DFT results

## CoPtPdNi [I-4m2], (100) surface plane, 3.8-Å-thick slab
BLYP results
total magnetic moment per atom: 0.9 μB per atom

## Cr4BiSe8 [R-3m], neutral Se vacancy (site 1 of 2), 26-atom cell, from the pure elements
r²SCAN results
E_f: 1.1 eV

## TaW6 [I4/mmm]
HSE results
DOS within ~0.2 eV of EF: 0.289 states/eV per atom

## Na2BeGeAs2 [P3m1], neutral Ge-on-As antisite (next to 3 Ge), 54-atom cell, from the pure elements
r2SCAN+rVV10 results
remark: doubtful: it includes the strain energy of another functional's geometry
E_f: 1.3 eV

## ordered Hf0.5Zr0.5SnS4 [C2/m]
r²SCAN results
density ρ: 4.462 g/cm³
average distance from each atom to its closest neighbor: 2.552 Å
lattice constant a: 12.80 Å
b-axis lattice constant: 7.343 Å
lattice parameter c: 7.339 Å
lattice parameter β (conventional cell): 124.5 deg

## Ta2PdSe6 [C2/m], Hf dopant on a Ta site, substitution level 1/6
HSE06+D3(BJ) results
DOS within ~0.4 eV of EF: 0.126 states/eV per atom

## L12 VRh3, (311) surface plane, 4.5-Å-thick slab
HSE results
remark: doubtful: it includes the strain energy of another functional's geometry
surface energy σ: 2.5 J/m2

## Sc3MgO [Pm-3m]
SevenNet-l3i5 (machine-learned potential) results
polycrystalline shear modulus in the Voigt-Reuss-Hill approximation: 37.27 GPa
modulus of elasticity (Hill average): 99.55 GPa
elastic constant C11: 139.3 GPa
elastic constant C12: 81.85 GPa
elastic constant C44: 44.38 GPa
Voigt-Reuss-Hill Poisson ratio ν_VRH: 0.336

## Ca2GeS4 [P21], As dopant on a S site (site 3 of 4), substitution level 1/16
rev-vdW-DF2 results
total magnetic moment per cell: 0.999 Bohr magnetons
max. atomic spin moment ms: 0.334 Bohr magnetons

## ZrSe2I2 [C2/m]
PET-MAD-S 1.6+D3(BJ) (machine-learned potential) results
bulk modulus B: 19 GPa

## ordered YGa2Sc0.5Al0.5N4 [Amm2]
GGA-PBEsol results
E_f: -1.0 eV atom⁻¹

## ordered In0.8Ga0.2P0.6As0.4 [Imm2], (100) surface plane, 4.1-Å-thick slab
HSE results
ionisation energy: 5.8 eV

## As2Se3 [C2/m], Pd dopant on an As site (6-fold site), substitution level 1/12
GGA-PBEsol results
remark: doubtful
total magnetic moment per cell: 0.000 Bohr magnetons
max. atomic spin moment ms: 0.000 Bohr magnetons

## SrHN [Pnma], (001) surface, 11.1 Å film
GGA-PBEsol results
ionisation energy: 2.4 eV

## Cu2ZnGeTe4 [I-4], In dopant on a Cu site (site 1 of 2), substitution level 1/10
GGA-PBEsol results
theoretical ε(lowest unoccupied) − ε(highest occupied): 0.000 eV

## YAu2In, (110)-oriented slab, ~7 Å thick, outermost Au replaced by Cu
r²SCAN results
E_vac − EF: 3.7 eV